the aqueous ionization of [La(C<sub>2</sub>O<sub>4</sub>)(H<sub>2</sub>O)<sub>7</sub>]⁺ to [La(C<sub>2</sub>O<sub>4</sub>)(OH)(H<sub>2</sub>O)<sub>5</sub>] and H⁺ accompanied by H<sub>2</sub>O loss (ligand, in any protonation state: oxalate) was studied in PBE0-D3(BJ)/SMD//B3LYP-D4 with no outer waters and a literature proton hydration energy (remark: the same calculation in ωB97M-V/SMD missed its lab check; the method's mean absolute error on like measurements is 4.1 log units), where its pKa at 25 °C equals 14.1.

Within r2SCAN-D4/SMD//B3LYP-D4 with 12 explicit outer waters, the aqueous-phase deprotonation [Hg(NH<sub>2</sub>OH)(H<sub>2</sub>O)<sub>5</sub>]²⁺ → [Hg(NH<sub>2</sub>OH)(OH)(H<sub>2</sub>O)]⁺ + H⁺ + 3 H<sub>2</sub>O (ligand, in any protonation state: hydroxylamine) (remark: the same calculation in ωB97M-V/SMD missed its lab check; the method's mean absolute error on like measurements is 2.6 log units) is found to have a pKa at 25 °C of 3.1.

Within PBE0-D3(BJ)/SMD//B3LYP-D4 with no outer waters and a literature proton hydration energy, the dissociation of aqueous [Au(C<sub>5</sub>H<sub>7</sub>O<sub>2</sub>)(H<sub>2</sub>O)<sub>3</sub>]²⁺ into [Au(C<sub>5</sub>H<sub>7</sub>O<sub>2</sub>)(OH)(H<sub>2</sub>O)<sub>2</sub>]⁺ and H⁺ (ligand, in any protonation state: acetylacetonate) (remark: the same calculation in ωB97M-V/SMD missed its lab check; the method's mean absolute error on like measurements is 4.1 log units; a structure keeps a stray imaginary mode) is found to have a pKa at 25 °C of -7.8.

the ionization of [Hf(C<sub>6</sub>H<sub>4</sub>O<sub>2</sub>)<sub>2</sub>(H<sub>2</sub>O)<sub>3</sub>] in water to its conjugate base [Hf(C<sub>6</sub>H<sub>4</sub>O<sub>2</sub>)<sub>2</sub>(OH)(H<sub>2</sub>O)<sub>2</sub>]⁻ and H⁺ (ligand, in any protonation state: catecholate) was studied in ωB97M-V/SMD//B3LYP-D4 with 12 explicit outer waters (remark: this method missed its lab check; the method's mean absolute error on like measurements is 1.6 log units), where its pKa at 25 °C equals 4.9 and its standard Gibbs energy of reaction at 25 °C equals 28.1 kJ/mol.

Within PBE0-D3(BJ)/SMD//B3LYP-D4 with 12 explicit outer waters, the aqueous equilibrium [Pd(C2H7NO)(H2O)2]²⁺ ⇌ [Pd(C2H6NO)(H2O)2]⁺ + H⁺ (ligand, in any protonation state: ethanolamine) (remark: the same calculation in ωB97M-V/SMD missed its lab check; the method's mean absolute error on like measurements is 2.2 log units) is found to have a pKa at 25 °C of 0.1.

the aqueous equilibrium [NbO(C2H3O2)(OH)2(H2O)2] ⇌ [NbO(C2H3O2)(OH)3(H2O)]⁻ + H⁺ (ligand, in any protonation state: acetate) was studied in LC-ωPBE-D3(BJ)/SMD//B3LYP-D4 with no outer waters and a literature proton hydration energy (remark: the same calculation in ωB97M-V/SMD missed its lab check; the method's mean absolute error on like measurements is 4.1 log units), where its pKa at 25 °C equals 5.8.

Within PBE0-D3(BJ)/SMD//B3LYP-D4 with no outer waters and a literature proton hydration energy, the dissociation of [Hf(C<sub>4</sub>H<sub>4</sub>O<sub>6</sub>)(H<sub>2</sub>O)<sub>6</sub>]²⁺ into [Hf(C<sub>4</sub>H<sub>3</sub>O<sub>6</sub>)(H<sub>2</sub>O)<sub>5</sub>]⁺, H<sub>2</sub>O and H⁺ in water (ligand, in any protonation state: L-tartrate) (remark: the same calculation in ωB97M-V/SMD missed its lab check; the method's mean absolute error on like measurements is 4.1 log units) is found to have a pKa at 25 °C of -2.9.

Within PBE0-D3(BJ)/SMD//B3LYP-D4 with no outer waters and a literature proton hydration energy, the aqueous equilibrium [TaO(C2H4NO2)2(OH)(H2O)] ⇌ [TaO(C2H4NO2)2(OH)2]⁻ + H⁺ (ligand, in any protonation state: glycinate) (remark: the same calculation in ωB97M-V/SMD missed its lab check; the method's mean absolute error on like measurements is 4.1 log units) is found to have a pKa at 25 °C of 10.0.

Within ωB97M-V/C-PCM//B3LYP-D4 with no outer waters and a literature proton hydration energy, [Ca(C<sub>2</sub>H<sub>4</sub>NO<sub>2</sub>)(H<sub>2</sub>O)<sub>5</sub>]⁺(aq) + H<sub>2</sub>O(aq) ⇌ [Ca(C<sub>2</sub>H<sub>4</sub>NO<sub>2</sub>)(OH)(H<sub>2</sub>O)<sub>5</sub>](aq) + H⁺(aq) (ligand, in any protonation state: glycinate) (remark: the same calculation in ωB97M-V/SMD missed its lab check) is found to have a pKa at 25 °C of 15.8.

Within ωB97M-V/SMD//B3LYP-D4 with 12 explicit outer waters, the dissociation of aqueous [Hf(C<sub>2</sub>H<sub>5</sub>NO<sub>2</sub>)(OH)<sub>2</sub>(H<sub>2</sub>O)<sub>3</sub>]²⁺ into [Hf(C<sub>2</sub>H<sub>4</sub>NO<sub>2</sub>)(OH)<sub>2</sub>(H<sub>2</sub>O)<sub>3</sub>]⁺ and H⁺ (ligand, in any protonation state: glycinate) (remark: this method missed its lab check; the method's mean absolute error on like measurements is 1.6 log units) is found to have a pKa at 25 °C of 4.5 and a standard Gibbs energy of reaction at 25 °C of 25.6 kJ/mol.

Within r2SCAN-D4/SMD//B3LYP-D4 with 12 explicit outer waters, the aqueous equilibrium [Cd(C4H4O6)(H2O)5] ⇌ [Cd(C4H4O6)(OH)(H2O)2]⁻ + 2 H2O + H⁺ (ligand, in any protonation state: L-tartrate) (remark: the same calculation in ωB97M-V/SMD missed its lab check; the method's mean absolute error on like measurements is 2.6 log units) is found to have a pKa at 25 °C of 6.4.

the dissociation of [La(C<sub>6</sub>H<sub>5</sub>O<sub>2</sub>)(H<sub>2</sub>O)<sub>8</sub>]²⁺ into [La(C<sub>6</sub>H<sub>4</sub>O<sub>2</sub>)(H<sub>2</sub>O)<sub>7</sub>]⁺, H<sub>2</sub>O and H⁺ in water (ligand, in any protonation state: catecholate) was studied in PBE0-D3(BJ)/SMD//B3LYP-D4 with no outer waters and a literature proton hydration energy (remark: the same calculation in ωB97M-V/SMD missed its lab check; the method's mean absolute error on like measurements is 4.1 log units), where its pKa at 25 °C equals 6.9.

the formation of neutral [Co(C<sub>3</sub>H<sub>2</sub>O<sub>4</sub>)(OH)(H<sub>2</sub>O)<sub>3</sub>] and H⁺ from the [Co(C<sub>3</sub>H<sub>2</sub>O<sub>4</sub>)(H<sub>2</sub>O)<sub>4</sub>]⁺ cation in water (ligand, in any protonation state: malonate) was studied in DLPNO-CCSD(T)/CBS//B3LYP-D4 plus ωB97M-V/SMD solvation with no outer waters and a literature proton hydration energy (remark: the same calculation in ωB97M-V/SMD missed its lab check; the method's mean absolute error on like measurements is 4.4 log units), where its pKa at 25 °C equals 2.8.

the aqueous equilibrium [Fe(C2H3O2)(H2O)5]⁺ ⇌ [Fe(C2H3O2)(OH)(H2O)4] + H⁺ (ligand, in any protonation state: acetate) was studied in PBE0-D3(BJ)/SMD//B3LYP-D4 with no outer waters and a literature proton hydration energy (remark: the same calculation in ωB97M-V/SMD missed its lab check; the method's mean absolute error on like measurements is 4.1 log units), where its pKa at 25 °C equals 11.5.

the dissociation of [Sc(C<sub>3</sub>H<sub>3</sub>O<sub>4</sub>)(H<sub>2</sub>O)<sub>5</sub>]²⁺ into [Sc(C<sub>3</sub>H<sub>2</sub>O<sub>4</sub>)(H<sub>2</sub>O)<sub>4</sub>]⁺, H<sub>2</sub>O and H⁺ in water (ligand, in any protonation state: malonate) was studied in ωB97M-V/SMD//B3LYP-D4 with 12 explicit outer waters (remark: this method missed its lab check; the method's mean absolute error on like measurements is 1.6 log units), where its pKa at 25 °C equals -2.5 and its standard Gibbs energy of reaction at 25 °C equals -14.1 kJ/mol.

the formation of neutral [Cd(C<sub>2</sub>H<sub>6</sub>O<sub>7</sub>P<sub>2</sub>)(H<sub>2</sub>O)<sub>4</sub>] and H⁺ from the [Cd(C<sub>2</sub>H<sub>7</sub>O<sub>7</sub>P<sub>2</sub>)(H<sub>2</sub>O)<sub>4</sub>]⁺ cation in water (ligand, in any protonation state: 1-hydroxyethane-1,1-diphosphonate) was studied in ωB97M-V/SMD//B3LYP-D4 with no outer waters and a literature proton hydration energy (remark: this method missed its lab check; the method's mean absolute error on like measurements is 4.1 log units), where its pKa at 25 °C equals -5.0 and its standard Gibbs energy of reaction at 25 °C equals -28.3 kJ/mol.

the dissociation of [CeF5(H2O)2]⁻ in water into [CeF5(OH)]²⁻, H2O and H⁺ was studied in r2SCAN-D4/SMD//B3LYP-D4 with 12 explicit outer waters (remark: the same calculation in ωB97M-V/SMD missed its lab check; the method's mean absolute error on like measurements is 2.6 log units), where its pKa at 25 °C equals 8.4.

the formation of neutral [Mg(C<sub>2</sub>H<sub>6</sub>O<sub>7</sub>P<sub>2</sub>)(H<sub>2</sub>O)<sub>4</sub>] and H⁺ from the [Mg(C<sub>2</sub>H<sub>7</sub>O<sub>7</sub>P<sub>2</sub>)(H<sub>2</sub>O)<sub>4</sub>]⁺ cation in water (ligand, in any protonation state: 1-hydroxyethane-1,1-diphosphonate) was studied in ωB97M-V/SMD//B3LYP-D4 with no outer waters and a literature proton hydration energy (remark: this method missed its lab check; the method's mean absolute error on like measurements is 4.1 log units), where its pKa at 25 °C equals -1.9 and its standard Gibbs energy of reaction at 25 °C equals -10.7 kJ/mol.

the dissociation of aqueous [Ce(C<sub>2</sub>O<sub>4</sub>)(H<sub>2</sub>O)<sub>6</sub>]²⁺ into [Ce(C<sub>2</sub>O<sub>4</sub>)(OH)(H<sub>2</sub>O)<sub>5</sub>]⁺ and H⁺ (ligand, in any protonation state: oxalate) was studied in r2SCAN-D4/SMD//B3LYP-D4 with 12 explicit outer waters (remark: the same calculation in ωB97M-V/SMD missed its lab check; the method's mean absolute error on like measurements is 2.6 log units), where its pKa at 25 °C equals 5.2.

Within r2SCAN-D4/SMD//B3LYP-D4 with no outer waters and a literature proton hydration energy, the acid dissociation [Zr(C<sub>6</sub>H<sub>5</sub>O<sub>7</sub>)(OH)(H<sub>2</sub>O)<sub>4</sub>] ⇌ [Zr(C<sub>6</sub>H<sub>5</sub>O<sub>7</sub>)(OH)<sub>2</sub>(H<sub>2</sub>O)<sub>2</sub>]⁻ + H<sub>2</sub>O + H⁺ in aqueous solution (ligand, in any protonation state: citrate) (remark: the same calculation in ωB97M-V/SMD missed its lab check; the method's mean absolute error on like measurements is 4.0 log units) is found to have a pKa at 25 °C of 2.4.

the ionization of [MoO<sub>2</sub>(C<sub>3</sub>H<sub>3</sub>O<sub>4</sub>)<sub>2</sub>(H<sub>2</sub>O)] in water to its conjugate base [MoO<sub>2</sub>(C<sub>3</sub>H<sub>2</sub>O<sub>4</sub>)(C<sub>3</sub>H<sub>3</sub>O<sub>4</sub>)(H<sub>2</sub>O)]⁻ and H⁺ (ligand, in any protonation state: malonate) was studied in ωB97M-V/C-PCM//B3LYP-D4 with no outer waters and a literature proton hydration energy (remark: the same calculation in ωB97M-V/SMD missed its lab check), where its pKa at 25 °C equals -6.0.

Within LC-ωPBE-D3(BJ)/SMD//B3LYP-D4 with no outer waters and a literature proton hydration energy, the acid dissociation equilibrium [Ga(C<sub>2</sub>H<sub>3</sub>N<sub>3</sub>)<sub>2</sub>(H<sub>2</sub>O)<sub>4</sub>]³⁺ ⇌ [Ga(C<sub>2</sub>H<sub>3</sub>N<sub>3</sub>)<sub>2</sub>(OH)(H<sub>2</sub>O)<sub>3</sub>]²⁺ + H⁺ in water (ligand, in any protonation state: 1,2,4-triazole) (remark: the same calculation in ωB97M-V/SMD missed its lab check; the method's mean absolute error on like measurements is 4.1 log units) is found to have a pKa at 25 °C of -0.1.

Within r2SCAN-D4/SMD//B3LYP-D4 with no outer waters and a literature proton hydration energy, the aqueous equilibrium [Ti(C6H7O7)(OH)(H2O)3]²⁺ ⇌ [Ti(C6H6O7)(OH)(H2O)2]⁺ + H2O + H⁺ (ligand, in any protonation state: citrate) (remark: the same calculation in ωB97M-V/SMD missed its lab check; the method's mean absolute error on like measurements is 4.0 log units) is found to have a pKa at 25 °C of -9.7.

Within ωB97M-V/C-PCM//B3LYP-D4 with no outer waters and a literature proton hydration energy, the aqueous equilibrium [Pd(C2HO4)(H2O)3]⁺ ⇌ [Pd(C2O4)(H2O)2] + H2O + H⁺ (ligand, in any protonation state: oxalate) (remark: the same calculation in ωB97M-V/SMD missed its lab check) is found to have a pKa at 25 °C of -10.7.

the ionization of [Pb(C<sub>2</sub>H<sub>6</sub>O<sub>7</sub>P<sub>2</sub>)(H<sub>2</sub>O)<sub>3</sub>] in water to its conjugate base [Pb(C<sub>2</sub>H<sub>5</sub>O<sub>7</sub>P<sub>2</sub>)(H<sub>2</sub>O)<sub>3</sub>]⁻ and H⁺ (ligand, in any protonation state: 1-hydroxyethane-1,1-diphosphonate) was studied in PBE0-D3(BJ)/SMD//B3LYP-D4 with 12 explicit outer waters (remark: the same calculation in ωB97M-V/SMD missed its lab check; the method's mean absolute error on like measurements is 2.2 log units), where its pKa at 25 °C equals 3.7.

the aqueous equilibrium [BaF(H2O)7]⁺ ⇌ [BaF(OH)(H2O)4] + 2 H2O + H⁺ was studied in LC-ωPBE-D3(BJ)/SMD//B3LYP-D4 with no outer waters and a literature proton hydration energy (remark: the same calculation in ωB97M-V/SMD missed its lab check; the method's mean absolute error on like measurements is 4.1 log units), where its pKa at 25 °C equals 17.5.

the loss of H⁺ from [TeO(HO<sub>2</sub>)<sub>2</sub>(OH)<sub>3</sub>]⁻ to give [TeO<sub>2</sub>(HO<sub>2</sub>)<sub>2</sub>(OH)<sub>2</sub>]²⁻ in aqueous solution (ligand, in any protonation state: peroxide) was studied in DLPNO-CCSD(T)/CBS//B3LYP-D4 plus ωB97M-V/SMD solvation with no outer waters and a literature proton hydration energy (remark: the same calculation in ωB97M-V/SMD missed its lab check; the method's mean absolute error on like measurements is 4.4 log units), where its pKa at 25 °C equals 10.5.

Within r2SCAN-D4/SMD//B3LYP-D4 with no outer waters and a literature proton hydration energy, the acid dissociation equilibrium [Ti(NH<sub>3</sub>)(H<sub>2</sub>O)<sub>5</sub>]³⁺ ⇌ [Ti(NH<sub>3</sub>)(OH)(H<sub>2</sub>O)<sub>4</sub>]²⁺ + H⁺ in water (remark: the same calculation in ωB97M-V/SMD missed its lab check; the method's mean absolute error on like measurements is 4.0 log units) is found to have a pKa at 25 °C of -7.0.

Within ωB97M-V/SMD//B3LYP-D4 with 12 explicit outer waters, the dissociation of aqueous [Pt(C<sub>2</sub>H<sub>7</sub>NO)(H<sub>2</sub>O)<sub>2</sub>]²⁺ into [Pt(C<sub>2</sub>H<sub>6</sub>NO)(H<sub>2</sub>O)<sub>2</sub>]⁺ and H⁺ (ligand, in any protonation state: ethanolamine) (remark: this method missed its lab check; the method's mean absolute error on like measurements is 1.6 log units) is found to have a pKa at 25 °C of 2.5 and a standard Gibbs energy of reaction at 25 °C of 14.1 kJ/mol.

the dissociation of aqueous [Co(C<sub>2</sub>H<sub>3</sub>O<sub>2</sub>)(H<sub>2</sub>O)<sub>5</sub>]²⁺ into [Co(C<sub>2</sub>H<sub>3</sub>O<sub>2</sub>)(OH)(H<sub>2</sub>O)<sub>4</sub>]⁺ and H⁺ (ligand, in any protonation state: acetate) was studied in DLPNO-CCSD(T)/CBS//B3LYP-D4 plus ωB97M-V/SMD solvation with no outer waters and a literature proton hydration energy (remark: the same calculation in ωB97M-V/SMD missed its lab check; the method's mean absolute error on like measurements is 4.4 log units), where its pKa at 25 °C equals -2.5.

the aqueous equilibrium [Cd(C2H8N2)(H2O)4]²⁺ ⇌ [Cd(C2H8N2)(OH)(H2O)3]⁺ + H⁺ (ligand, in any protonation state: ethylenediamine) was studied in PBE0-D3(BJ)/SMD//B3LYP-D4 with 12 explicit outer waters (remark: the same calculation in ωB97M-V/SMD missed its lab check; the method's mean absolute error on like measurements is 2.2 log units), where its pKa at 25 °C equals 7.1.

the ionization of [Cr(C<sub>6</sub>H<sub>5</sub>O<sub>7</sub>)(H<sub>2</sub>O)<sub>3</sub>] in water to its conjugate base [Cr(C<sub>6</sub>H<sub>5</sub>O<sub>7</sub>)(OH)(H<sub>2</sub>O)<sub>2</sub>]⁻ and H⁺ (ligand, in any protonation state: citrate) was studied in LC-ωPBE-D3(BJ)/SMD//B3LYP-D4 with no outer waters and a literature proton hydration energy (remark: the same calculation in ωB97M-V/SMD missed its lab check; the method's mean absolute error on like measurements is 4.1 log units), where its pKa at 25 °C equals 7.4.